Compound	System	Functional	Remark	Result
a 6-atom Pd cluster on bare TiN(111), ending in Ti	lowest heaped or upright form	GGA-PBEsol	the slab's magnetism may be an artefact	shortest Pd-Pd distance within the cluster 2.62 Å; shortest distance to a surface Ti atom 2.49 Å; net Bader charge on the cluster -3.99 e; net Hirshfeld spin moment on the cluster 0.0 μB; adhesion energy against the free cluster frozen in this shape (positive if bound) 18.58 eV
clean α-Al2O3(0001) surface with an adsorbed Pd_3 cluster	energetically preferred 3D or upright adsorption geometry	r2SCAN+rVV10	the heaped form may be barely stable, or a saddle	shortest Pd-Pd distance within the cluster 2.47 Å; shortest distance to a surface O atom 2.10 Å; net Bader charge on the cluster -0.19 e; net Hirshfeld spin moment on the cluster 0.0 μB; adhesion energy against the free cluster frozen in this shape (positive if bound) 2.80 eV
a 4-atom Pd cluster on bare tetragonal W2N(001), of the β-Mo2N type	lowest flat-lying form	GGA-PBEsol	the surface is metastable, as it has a lower form	shortest Pd-Pd distance within the cluster 2.76 Å; shortest distance to a surface N atom 2.14 Å; net Bader charge on the cluster -1.67 e; net Hirshfeld spin moment on the cluster 0.0 μB; adhesion energy against the free cluster frozen in this shape (positive if bound) 14.88 eV